Computed values

HSE predicts that monoclinic Nb1 Se4 V1 in P2$_{1}$/c has a largest single-site spin moment (m$_{max}$) of 1.815 μB.

GGA-PBE gives orthorhombic Ba1 Co1 F4 in Cmc2$_{1}$ a largest single-site spin moment (m$_{max}$) of 2.698 μB. Experimentally, Ba1 Co1 F4 (Cmc21) has an ordered moment of 3.4 μB (for Co, 4.7 K).

GGA-PBEsol predicts that K3CoF6 in Fm-3m has a largest single-site spin moment (m$_{max}$) of 3.101 μB.

GGA-PBEsol predicts that rhombohedral Bi1 Fe1 Mn1 O6 Ru1 in R3 (remark: not the ground state) has a largest single-site spin moment (m$_{max}$) of 3.586 μB.

PBE+D3(BJ) predicts that rhombohedral Br2 Ni1 in R$\bar{3}$m has a largest single-site spin moment (m$_{max}$) of 1.367 μB. In the lab, it shows an ordered moment of 2 μB (CdCl2 type, for Ni).

LDA predicts that monoclinic Hf3 O8 V1 in Cm has a largest single-site spin moment (m$_{max}$) of 0.695 μB.

GGA-PBEsol gives a 2D form of Cr1 Mn2 O6 a largest single-site spin moment (m$_{max}$) of 2.828 μB.

revPBE gives the (11$\bar{2}$0) surface plane of trigonal Cu1 Fe1 O1 Se1 in P3m1 (d$_{slab}$ = 5.2 Å) (remark: not the ground state) a largest single-site spin moment (m$_{max}$) of 3.484 μB.

PBE+rVV10L predicts that rhombohedral In3 O6 Ti1 in R3 has a largest single-site spin moment (m$_{max}$) of 0.330 μB.

r²SCAN gives a substitutional iron impurity at the silicon site (site 1 of 2) in tetragonal Lu1 Nb1 O8 Si2 in I$\bar{4}$m2 (1 out of 6) a largest single-site spin moment (m$_{max}$) of 1.677 μB.

HSE03 gives monoclinic O5 V1 W1 in Pm a largest single-site spin moment (m$_{max}$) of 0.934 μB.

GGA-PBE predicts that N substituting for O (next to 5 Mg and 1 Zn) in Mg5ZnO6 in C2/m (8.33% N) (remark: doubtful) has a largest single-site spin moment (m$_{max}$) of 0.419 μB.

HSE predicts that monoclinic Ni1 O6 Ti1 Y2 in P2$_{1}$/c has a largest single-site spin moment (m$_{max}$) of 1.709 μB.

GGA-PBEsol gives tetragonal Ce2 Fe1 Ir1 Si2 in P$\bar{4}$m2 a largest single-site spin moment (m$_{max}$) of 0.595 μB.

rev-vdW-DF2 predicts that a 2D form of rhombohedral Br6 Ni1 Sn1 in R3 (1 ML) has a largest single-site spin moment (m$_{max}$) of 1.339 μB.

vdW-DF gives the neutral lithium interstitial in zinc-blende ScN (calculated in a cell of 32 atoms) a largest single-site spin moment (m$_{max}$) of 0.065 μB.

mBJ gives spinel CdCr$_{2}$Se$_{4}$ in Fd$\bar{3}$m a largest single-site spin moment (m$_{max}$) of 2.860 μB.

r²SCAN predicts that the (100) surface of GdCuAs2 in P4/nmm (7.9 Å film) has a largest single-site spin moment (m$_{max}$) of 7.032 μB.

GGA-PBE predicts that rhombohedral O3 Ru1 V1 in R3c has a largest single-site spin moment (m$_{max}$) of 0.964 μB.

GGA-PBE gives a neutral Mg-on-Pr antisite in Mg2Pr in Fd-3m (24-atom cell) a largest single-site spin moment (m$_{max}$) of 2.448 μB.

r2SCAN+D3(BJ) gives a substitutional nitrogen impurity at the oxygen site (3-fold site) in orthorhombic H1 O2 Sc1 in Cmc2$_{1}$ (doped with 6.25% nitrogen) (remark: doubtful: the cells may differ in a second way, such as a distortion that only some of them made, so their differences needn't come from the stated change) a largest single-site spin moment (m$_{max}$) of 0.534 μB.

r²SCAN gives tetragonal Ce1 H6 Pr1 in P4/mmm a largest single-site spin moment (m$_{max}$) of 2.088 μB.

LDA predicts that a 2D form of orthorhombic Al1 Cl4 Cr3 O4 in Amm2 (1 ML) has a largest single-site spin moment (m$_{max}$) of 3.052 μB.

PBEsol+U gives the (100) surface of TiVO4 in Pmn21 (7.4 Å film) a largest single-site spin moment (m$_{max}$) of 1.532 μB.